First-principles data

We ran vdW-DF-C09 on the (10-10) surface of α-NiS in P63/mmc (11.8 Å film) and found that its surface energy is 1.02 J/m².
We ran MACE-MPA-0 (machine-learned potential) on the (11-20) face of ordered Ta0.5Nb0.5P in No. 187 (thickness t = 5.0 Å) and found that its surface energy is 1.95 J/m².
When the (11-20) face of GaAgO2 in No. 156 (thickness t = 6.2 Å) is calculated with MACE-MPA-0 (machine-learned potential), the surface energy is 0.10 J/m².
When the (100) face of VTiO4 in No. 65 (thickness t = 13.0 Å) is calculated with PW91 (remark: doubtful: it includes the strain energy of another functional's geometry), the surface energy is 0.35 J/m².
We ran WC on the (010) face of NiSi in No. 59 (thickness t = 9.9 Å) (remark: doubtful: it includes the strain energy of another functional's geometry) and found that its surface energy is 1.86 J/m².
When the (11-20) face of Al2CS in No. 156 (thickness t = 5.2 Å) is calculated with DFT-PBEsol, the surface energy is 1.37 J/m².
We ran PET-OMat-S (machine-learned potential) on the (11-20) face of PtNi in No. 166 (thickness t = 5.3 Å) and found that its surface energy is 2.24 J/m².
When the (010) face of CsO in No. 71 (thickness t = 12.7 Å) is calculated with CHGNet 0.3.0 (machine-learned potential), the surface energy is 0.04 J/m².
We ran DFT-r2SCAN on the (0001) surface of Os in P63/mmc (13.0 Å film) and found that its surface energy is 3.18 J/m².
We ran MACE-MPA-0 (machine-learned potential) on the (110) face of ordered Hf0.25Ti0.75 in No. 123 (thickness t = 10.6 Å) and found that its surface energy is 1.48 J/m².
When the (010) face of BiLuLi2S4 in No. 12 (thickness t = 9.6 Å) is calculated with DFT-PBEsol, the surface energy is 0.82 J/m².
We ran PET-OMAD-S (machine-learned potential) on the (010) face of marcasite FeS2 (thickness t = 8.1 Å) and found that its surface energy is 1.40 J/m².
When the (010) surface of TaNbSb2 in Imm2 (11.1 Å film) is calculated with DFT-PBE (remark: doubtful: it includes the strain energy of another functional's geometry), the surface energy is 1.66 J/m².
When the (001) face of SnNa4S4 in No. 114 (thickness t = 14.0 Å) is calculated with SevenNet-l3i5+D3(BJ) (machine-learned potential), the surface energy is 0.53 J/m².
When the (100) face of α-MgH2 (thickness t = 11.3 Å) is calculated with DFT-PBE, the surface energy is 0.55 J/m².
We ran PET-OMAD-S (machine-learned potential) on the (100) face of TiWO4 in No. 119 (thickness t = 7.8 Å) and found that its surface energy is 1.12 J/m².
When the (100) surface of TaNi3 in Pmmn (8.5 Å film) is calculated with SevenNet-l3i5 (machine-learned potential), the surface energy is 1.60 J/m².
We ran DFT-r2SCAN on the (10-10) face of L11 CuNi in No. 166 (thickness t = 5.7 Å) (remark: doubtful: it includes the strain energy of another functional's geometry) and found that its surface energy is 2.15 J/m².
We ran PET-OMat-S (machine-learned potential) on the (110) surface of Cs2NaInCl6 in Fm-3m (14.8 Å film) and found that its surface energy is 0.16 J/m².
When the (001) face of WNiO4 in No. 13 (thickness t = 9.8 Å) is calculated with DFT-PBEsol, the surface energy is 1.33 J/m².
When the (11-20) face of Sn3SSeTe in No. 156 (thickness t = 8.5 Å) is calculated with MACE-MPA-0 (machine-learned potential), the surface energy is 0.12 J/m².
When the (110) face of chalcopyrite InCuS2 in No. 122 (thickness t = 7.8 Å) is calculated with PET-OMat-S (machine-learned potential), the surface energy is 0.40 J/m².
When the (11-20) surface of HfWN2 in P-6m2 (8.8 Å film) is calculated with DFT-PBEsol, the surface energy is 2.64 J/m².
We ran DFT (LDA) on the (100) surface of RhNiAs in P4/nmm (8.9 Å film) (remark: doubtful: it includes the strain energy of another functional's geometry) and found that its surface energy is 2.10 J/m².